Simulation summary

Within RPBE//rev-vdW-DF2, RhCl3(ads) → RhCl2(ads) + Cl(ads) on Rh(111) at a CH3 precoverage of 7.0 nm⁻² (1.01 nm² cell) (remark: the saddle has no imaginary mode on a rigid slab; the clean surface's value is doubtful) is found to have a change in transition-state energy from the clean surface, with both energies relative to the gas of 1.88 eV.

Within rev-vdW-DF2, the reaction Mo(N(CH3)2)4* → Mo(CH3NCH2)(N(CH3)2)3* + H* on Si-terminated tetragonal MoSi2(112) precovered with 19.4 Mo per nm² (1.65 nm² cell) (remark: this method missed its lab check on clean surfaces' barriers; the clean surface was searched harder than the layer; the clean surface's value is doubtful) is found to have a change in transition-state energy from the clean surface, with both energies relative to the gas of -2.92 eV.

the reaction Ir(CH2CHCHCH2)(Cp)* → Ir(CH2CHCHCH2)* + (Cp)* on Ir(111) precovered with 5.6 CO per nm² (1.61 nm² cell) was studied in optB88-vdW//rev-vdW-DF2 (remark: the same calculation in rev-vdW-DF2 missed its lab check on clean surfaces' barriers; the saddle is mainly another motion than the bond's breaking; the clean surface's value is doubtful), where its change in transition-state energy from the clean surface, with both energies relative to the gas equals 0.17 eV.

SiH3N(CH3)2(ad) → SiH2N(CH3)2(ad) + H(ad) on Co/Si-terminated CoSi(100) precovered with 8.5 × 10¹⁴ Cl atoms/cm² (1.17 nm² cell) was studied in optB88-vdW//rev-vdW-DF2 (remark: the same calculation in rev-vdW-DF2 missed its lab check on clean surfaces' barriers; the surface itself rearranges; the layer rearranges into a higher form than its reference, and a lower one may exist; it binds differently on the clean surface), where its change in transition-state energy from the clean surface, with both energies relative to the gas equals 2.29 eV.

the reaction MoCp(CO)2(NO)* + O* → Mo(CO)2(NO)* + cyclo[CH(O)CHCHCHCH]* on Mo(110) precovered with 4.6 O per nm² (1.75 nm² cell) was studied in RPBE//rev-vdW-DF2 (remark: the clean surface's value is doubtful; only an estimate, as no saddle converged; the clean surface's cell may differ in width; further bonds break past the saddle), where its change in transition-state energy from the clean surface, with both energies relative to the gas equals 0.34 eV.

the surface reaction Si3H8* + Cl* ⟶ SiH3SiH2SiH2* + HCl* over Si-terminated NbSi2(10-12) with 9.1 nm⁻² of preadsorbed Cl (1.53 nm² cell) was studied in r²SCAN+rVV10//rev-vdW-DF2 (remark: the same calculation in rev-vdW-DF2 missed its lab check on clean surfaces' barriers; the layer has a lower arrangement that the search missed; the barrier may be too high, as the path starts above the reactants' lowest state; the surface itself rearranges; the search may have missed a lower arrangement of the layer; may include a further rebuilding of the surface; it binds differently on the clean surface), where its change in transition-state energy from the clean surface, with both energies relative to the gas equals 1.91 eV.

the reaction Ni(tmeda)Cl2* → Ni(tmeda)Cl* + Cl* on Al/Ni-terminated NiAl(110) precovered with 7.3 CH3 per nm² (1.64 nm² cell, tmeda: tetramethylethylenediamine) was studied in r²SCAN+rVV10//rev-vdW-DF2 (remark: the same calculation in rev-vdW-DF2 missed its lab check on clean surfaces' barriers; only an estimate, as no saddle converged; may be bound too weakly, as this method favours another spin; it binds differently on the clean surface), where its change in transition-state energy from the clean surface, with both energies relative to the gas equals 0.94 eV.

the reaction CO2* → CO* + O* on Si-terminated NiSi2(111) precovered with 7.8 CO per nm² (1.15 nm² cell) was studied in optB88-vdW//rev-vdW-DF2 (remark: the same calculation in rev-vdW-DF2 missed its lab check on clean surfaces' barriers; the layer has a lower arrangement that the search missed; the barrier may be too high, as the path starts above the reactants' lowest state; the surface itself rearranges; the layer rearranges into a higher form than its reference, and a lower one may exist; the layer is metastable), where its change in transition-state energy from the clean surface, with both energies relative to the gas equals -0.33 eV.

the reaction N2H4* → 2 NH2* on Ru(10-15) precovered with 0.6 cymene per nm² (1.69 nm² cell, cymene: p-cymene) was studied in RPBE//rev-vdW-DF2 (remark: the search may have missed a lower arrangement of the layer; the clean surface's cell may differ in width), where its change in transition-state energy from the clean surface, with both energies relative to the gas equals 0.39 eV.

the reaction Ni(CH2CHCH2)(Cp)* → Ni(CH2CHCH2)* + (Cp)* on Ni-terminated δ-Ni2Si(100) (axes b < a < c) precovered with 4.8 I per nm² (1.05 nm² cell) was studied in optB88-vdW//rev-vdW-DF2 (remark: the same calculation in rev-vdW-DF2 missed its lab check on clean surfaces' barriers; the layer rearranges into a higher form than its reference, and a lower one may exist; it binds differently on the clean surface), where its change in transition-state energy from the clean surface, with both energies relative to the gas equals 2.89 eV.

the reaction H2* → 2 H* on N(CH3)2-precovered (3.3 nm⁻²), Al/Co-terminated CoAl(110) (0.91 nm² cell) was studied in rev-vdW-DF2 (remark: this method missed its lab check on clean surfaces' barriers; the saddle is mainly another motion than the bond's breaking; the clean surface's value is doubtful), where its change in transition-state energy from the clean surface, with both energies relative to the gas equals 0.01 eV.

Within optB88-vdW//rev-vdW-DF2, SiH2Cl2* → SiHCl2* + H* on Si-terminated CoSi2(111) with 4.0 Cp nm⁻² preadsorbed (1.49 nm² cell) (remark: the same calculation in rev-vdW-DF2 missed its lab check on clean surfaces' barriers; the layer has a lower arrangement that the search missed; the layer rearranges into a higher form than its reference, and a lower one may exist; the clean surface's cell may differ in width; the clean surface's value is doubtful) is found to have a change in transition-state energy from the clean surface, with both energies relative to the gas of 0.52 eV.

Within r²SCAN+rVV10//rev-vdW-DF2, the reaction Sc(Me-amd)Cp2* → ScCp2* + Me-amd* on Al/Sc-terminated Al3Sc(111) precovered with 6.9 H per nm² (2.03 nm² cell, Me-amd: N,N'-dimethylacetamidinate) (remark: the same calculation in rev-vdW-DF2 missed its lab check on clean surfaces' barriers; the search may have missed a lower arrangement of the layer; only an estimate, as no saddle converged; the clean surface's value is doubtful; further bonds break past the saddle; it binds differently on the clean surface) is found to have a change in transition-state energy from the clean surface, with both energies relative to the gas of 1.29 eV.

Within rev-vdW-DF2, the reaction Ti(N(CH3)2)3(Cp)* → Ti(cyclo[CCHCHCHCH])(N(CH3)2)3* + H* on Si-terminated C54-TiSi2(111) precovered with 2.8 (Cp) per nm² (1.82 nm² cell) (remark: this method missed its lab check on clean surfaces' barriers; the clean surface was searched harder than the layer; it binds differently on the clean surface) is found to have a change in transition-state energy from the clean surface, with both energies relative to the gas of 1.25 eV.

the reaction PtCl2(CO)2* → PtCl2(CO)* + CO* on Si-terminated PtSi(011) (axes b < a < c) precovered with 17.7 Pt per nm² (1.58 nm² cell) was studied in r²SCAN+rVV10//rev-vdW-DF2 (remark: the same calculation in rev-vdW-DF2 missed its lab check on clean surfaces' barriers; the surface itself rearranges; the clean surface's value is doubtful), where its change in transition-state energy from the clean surface, with both energies relative to the gas equals -0.97 eV.

Within RPBE//rev-vdW-DF2, the reaction SiH4* → SiH3* + H* on Si-terminated tetragonal WSi2(112) precovered with 14.5 O per nm² (1.24 nm² cell) (remark: the layer has a lower arrangement that the search missed; the barrier may be too high, as the path starts above the reactants' lowest state; the surface itself rearranges; the layer rearranges into a higher form than its reference, and a lower one may exist; may include a further rebuilding of the surface; it binds differently on the clean surface) is found to have a change in transition-state energy from the clean surface, with both energies relative to the gas of 1.95 eV.

the surface reaction SiH3N(CH3)2* → SiH2N(CH3)2* + H* over IrSi(011), Si-terminated, axes b < a < c, with a preadsorbed Cl density of 7.6 per nm² (1.57 nm² cell) was studied in RPBE//rev-vdW-DF2 (remark: the layer rearranges into a higher form than its reference, and a lower one may exist; it binds differently on the clean surface; the clean surface's value is doubtful), where its change in transition-state energy from the clean surface, with both energies relative to the gas equals 2.42 eV.

the cleavage of adsorbed SiHCl3 to adsorbed SiHCl2 plus adsorbed Cl on Ru/Si-terminated CsCl-type RuSi(110) precovered to 2.1 tmm per nm² (0.97 nm² cell, tmm: trimethylenemethane) was studied in rev-vdW-DF2 (remark: this method missed its lab check on clean surfaces' barriers; the clean surface's value is doubtful), where its change in transition-state energy from the clean surface, with both energies relative to the gas equals -0.09 eV.

Cu(hfac)(cod)* → Cu(cyclo[CCH2CH2CHCHCH2CH2CH])(hfac)* + H* on the Al-terminated θ-CuAl2(001) surface with 1.6 CH3CH(CH2)CH3 nm⁻² preadsorbed (1.83 nm² cell, cod: 1,5-cyclooctadiene, hfac: hexafluoroacetylacetonate) was studied in r²SCAN+rVV10//rev-vdW-DF2 (remark: the same calculation in rev-vdW-DF2 missed its lab check on clean surfaces' barriers; the layer has a lower arrangement that the search missed; the barrier may be too high, as the path starts above the reactants' lowest state; the barrier may be too low, as DFT didn't follow the whole path; the clean surface was searched harder than the layer; the clean surface's value is doubtful; it binds differently on the clean surface), where its change in transition-state energy from the clean surface, with both energies relative to the gas equals -0.82 eV.

Within RPBE//rev-vdW-DF2, the reaction NiCp(NO)* → Ni(cyclo[CCHCHCHCH])(NO)* + H* on Ni/Si-terminated NiSi(111) precovered with 2.6 Si per nm² (1.16 nm² cell) (remark: it binds differently on the clean surface) is found to have a change in transition-state energy from the clean surface, with both energies relative to the gas of 0.42 eV.

the surface reaction Rh(CH2CHCH2)(CO)2* → Rh(CH2CHCH2)(CO)* + CO* on the (011) face of MnP-type RhSi (lattice axes ordered b < a < c) with Si termination and 12.6 preadsorbed Si per nm² (1.58 nm² cell) was studied in r²SCAN+rVV10//rev-vdW-DF2 (remark: the same calculation in rev-vdW-DF2 missed its lab check on clean surfaces' barriers; the barrier may be too high, as the path starts above the reactants' lowest state; the search may have missed a lower arrangement of the layer; the clean surface's value is doubtful), where its change in transition-state energy from the clean surface, with both energies relative to the gas equals 1.29 eV.

Within r²SCAN+rVV10//rev-vdW-DF2, the reaction H2* + Cl* → HCl* + H* on Si-terminated Mo3Si(110) precovered with 8.9 Cl per nm² (1.35 nm² cell) (remark: the same calculation in rev-vdW-DF2 missed its lab check on clean surfaces' barriers; the layer rearranges into a higher form than its reference, and a lower one may exist; the barrier may be too low, as DFT didn't follow the whole path; it binds differently on the clean surface) is found to have a change in transition-state energy from the clean surface, with both energies relative to the gas of 1.32 eV.

Within optB88-vdW//rev-vdW-DF2, the reaction AlCl3* → AlCl2* + Cl* on Al-terminated RuAl(100) precovered with 1.9 chd per nm² (1.61 nm² cell, chd: 1,3-cyclohexadiene) (remark: the same calculation in rev-vdW-DF2 missed its lab check on clean surfaces' barriers; the saddle has no imaginary mode on a rigid slab; the clean surface's cell may differ in width; the clean surface's value is doubtful) is found to have a change in transition-state energy from the clean surface, with both energies relative to the gas of -0.15 eV.